DFT results

When YScMg4Zn2 [P-4m2] is calculated with r²SCAN, the average atomic basin volume of yttrium from Bader analysis is 19.7 Å^3, the average atomic basin volume of scandium from Bader analysis is 15.3 Å^3, the average atomic basin volume of magnesium from Bader analysis is 14.0 Å^3 and the average atomic basin volume of zinc from Bader analysis is 37.0 Å^3.
We ran r²SCAN on Fe2MnGa [P4/mmm] and found that its average atomic basin volume of iron from Bader analysis is 12.4 Å^3, its average atomic basin volume of manganese from Bader analysis is 11.7 Å^3 and its average atomic basin volume of gallium from Bader analysis is 13.9 Å^3.
When CsCl-type ScPt is calculated with r²SCAN, the average atomic basin volume of scandium from Bader analysis is 10.1 Å^3 and the average atomic basin volume of platinum from Bader analysis is 25.4 Å^3.
We ran r²SCAN on Nb14MoZn [P4/mmm] and found that its average atomic basin volume of niobium from Bader analysis is 17.6 Å^3, its average atomic basin volume of molybdenum from Bader analysis is 19.0 Å^3 and its average atomic basin volume of zinc from Bader analysis is 17.2 Å^3.
When Sc2RhAl [Fm-3m] is calculated with r²SCAN, the average atomic basin volume of scandium from Bader analysis is 11.1 Å^3, the average atomic basin volume of rhodium from Bader analysis is 27.9 Å^3 and the average atomic basin volume of aluminum from Bader analysis is 21.8 Å^3.
When Sc4MnPt5 [P4/mmm] is calculated with r²SCAN, the average atomic basin volume of scandium from Bader analysis is 10.0 Å^3, the average atomic basin volume of manganese from Bader analysis is 10.9 Å^3 and the average atomic basin volume of platinum from Bader analysis is 24.2 Å^3.
When YCuS2 [P212121] is calculated with r²SCAN, the average atomic basin volume of yttrium from Bader analysis is 14.2 Å^3, the average atomic basin volume of copper from Bader analysis is 14.3 Å^3 and the average atomic basin volume of sulfur from Bader analysis is 25.8 Å^3.
We ran r²SCAN+U on NaTl2UCl6 [C2/m] and found that its average atomic basin volume of sodium from Bader analysis is 9.1 Å^3, its average atomic basin volume of thallium from Bader analysis is 34.8 Å^3, its average atomic basin volume of uranium from Bader analysis is 21.5 Å^3 and its average atomic basin volume of chlorine from Bader analysis is 34.4 Å^3.
We ran r²SCAN on YScMg4 [F-43m] and found that its average atomic basin volume of yttrium from Bader analysis is 23.0 Å^3, its average atomic basin volume of scandium from Bader analysis is 19.6 Å^3 and its average atomic basin volume of magnesium from Bader analysis is 19.2 Å^3.
When Ti5Al [P-62m] is calculated with r²SCAN, the average atomic basin volume of titanium from Bader analysis is 16.0 Å^3 and the average atomic basin volume of aluminum from Bader analysis is 21.3 Å^3.
When Cs2Hg3S4 [Ibam] is calculated with r²SCAN+rVV10, the average atomic basin volume of cesium from Bader analysis is 35.7 Å^3, the average atomic basin volume of mercury from Bader analysis is 24.5 Å^3 and the average atomic basin volume of sulfur from Bader analysis is 29.1 Å^3.
When Y2Ir4GaSn3 [P-4m2] is calculated with r²SCAN, the average atomic basin volume of yttrium from Bader analysis is 16.3 Å^3, the average atomic basin volume of iridium from Bader analysis is 25.0 Å^3, the average atomic basin volume of gallium from Bader analysis is 14.6 Å^3 and the average atomic basin volume of tin from Bader analysis is 18.5 Å^3.
We ran r²SCAN+rVV10 on C10H8Br2CdI2N2 [P21/c] and found that its average atomic basin volume of nitrogen from Bader analysis is 14.4 Å^3, its average atomic basin volume of hydrogen from Bader analysis is 6.4 Å^3, its average atomic basin volume of cadmium from Bader analysis is 17.4 Å^3, its average atomic basin volume of carbon from Bader analysis is 11.0 Å^3, its average atomic basin volume of iodine from Bader analysis is 45.5 Å^3 and its average atomic basin volume of bromine from Bader analysis is 38.7 Å^3.
We ran r²SCAN+rVV10 on Cs2SnS2 [P21/c] and found that its average atomic basin volume of cesium from Bader analysis is 39.2 Å^3, its average atomic basin volume of tin from Bader analysis is 31.2 Å^3 and its average atomic basin volume of sulfur from Bader analysis is 37.2 Å^3.
We ran r²SCAN+rVV10 on BaCaAsF [P4/nmm] and found that its average atomic basin volume of barium from Bader analysis is 27.4 Å^3, its average atomic basin volume of calcium from Bader analysis is 15.2 Å^3, its average atomic basin volume of arsenic from Bader analysis is 47.0 Å^3 and its average atomic basin volume of fluorine from Bader analysis is 15.4 Å^3.
We ran r²SCAN+rVV10 on C9H12CuN4O6 [P-1] and found that its average atomic basin volume of copper from Bader analysis is 11.8 Å^3, its average atomic basin volume of carbon from Bader analysis is 8.7 Å^3, its average atomic basin volume of oxygen from Bader analysis is 17.1 Å^3, its average atomic basin volume of nitrogen from Bader analysis is 12.3 Å^3 and its average atomic basin volume of hydrogen from Bader analysis is 4.3 Å^3.
When Y4CSe3 [Cmmm] is calculated with r²SCAN, the average atomic basin volume of yttrium from Bader analysis is 15.5 Å^3, the average atomic basin volume of carbon from Bader analysis is 22.7 Å^3 and the average atomic basin volume of selenium from Bader analysis is 31.1 Å^3.
We ran r²SCAN+rVV10 on CaMnSb2 [P4/nmm] and found that its average atomic basin volume of calcium from Bader analysis is 14.8 Å^3, its average atomic basin volume of manganese from Bader analysis is 15.8 Å^3 and its average atomic basin volume of antimony from Bader analysis is 35.9 Å^3.
We ran r²SCAN+rVV10 on C26H32F2S2 [P-1] and found that its average atomic basin volume of carbon from Bader analysis is 9.2 Å^3, its average atomic basin volume of hydrogen from Bader analysis is 6.9 Å^3, its average atomic basin volume of sulfur from Bader analysis is 25.0 Å^3 and its average atomic basin volume of fluorine from Bader analysis is 15.7 Å^3.
We ran r²SCAN on Rh4PtZn5 [P4/mmm] and found that its average atomic basin volume of rhodium from Bader analysis is 16.1 Å^3, its average atomic basin volume of platinum from Bader analysis is 18.2 Å^3 and its average atomic basin volume of zinc from Bader analysis is 10.3 Å^3.
We ran r²SCAN+U on HfMoO4 [I41/amd] and found that its average atomic basin volume of hafnium from Bader analysis is 9.5 Å^3, its average atomic basin volume of molybdenum from Bader analysis is 10.4 Å^3 and its average atomic basin volume of oxygen from Bader analysis is 10.7 Å^3.
We ran r²SCAN+U on TlTi2F7 [Cmmm] and found that its average atomic basin volume of thallium from Bader analysis is 27.8 Å^3, its average atomic basin volume of titanium from Bader analysis is 7.9 Å^3 and its average atomic basin volume of fluorine from Bader analysis is 13.5 Å^3.
We ran r²SCAN on Ca3CePu2N6 [C2/m] and found that its average atomic basin volume of calcium from Bader analysis is 12.5 Å^3, its average atomic basin volume of cerium from Bader analysis is 16.6 Å^3, its average atomic basin volume of plutonium from Bader analysis is 16.9 Å^3 and its average atomic basin volume of nitrogen from Bader analysis is 16.0 Å^3.
We ran r²SCAN on W3Ir2N [P4132] and found that its average atomic basin volume of tungsten from Bader analysis is 12.7 Å^3, its average atomic basin volume of iridium from Bader analysis is 16.5 Å^3 and its average atomic basin volume of nitrogen from Bader analysis is 8.5 Å^3.